Calculated properties

With rev-vdW-DF2, we obtain for Bi2Si3Se9 in P63/m a volume per atom of 31 Å³ per atom.
Calculations on L12 Pt₃Ag (ε_[111] = +0.75%, uniaxial) with SCAN yield an avg. Fermi velocity vF of 4.175 10⁵ m/s.